Calculated properties

According to HSE06-D3(BJ)//r²SCAN+rVV10, the etch step (*O)2SiCl2 + Cl2(g) → (*O)SiCl3 + *OCl (Cl2 breaking the Si-O back bond; once the site has reacted with 1 HCl) on low-cristobalite SiO2(101) carrying 4.9 single silanol (≡Si–OH) sites per nm² (1.63 nm² slab model) has a calculated Eg of the thin slab before reaction, surface states included of 7.57 eV, an E_HOMO (slab, before reaction, vs. vacuum) of -8.99 eV, a lowest unoccupied orbital energy of the initial slab on the absolute vacuum scale of -1.42 eV and a calculated bandgap of the thin slab with surface states in the adsorbed-product configuration of 5.39 eV.